Simulation summary

rhombohedral LaAlO3, substitutional Hf on the Al site next to an Al monovacancy, lowest formation energy configuration for each q
functional: HSE
remark: rough, as the host's stress is far from linear; it may have changed its form; not checked against measurements
formation energy at -2% (001) biaxial strain relative to the unstrained crystal, charge state -2, Fermi level at the valence band maximum: 805 meV